r2SCAN+rVV10 gives GaEt3 adsorbed on fluorinated rutile TiO2(110), with 5.2 terminal F and 5.2 bridging F per nm² (coverage 0.87 per nm², reacted: split into GaC4H10 (on F) and C2H5 (on F), 1 Ga-C bond opened) (remark: a self-trapped state could be lower; the gap nearly closes, so it's sensitive to the cell and method; the surface is metastable, as it has a lower form) a d_min(Ga_ads-F_surf) of 1.93 angstrom and a d_min(C_ads-F_surf) of 1.46 angstrom.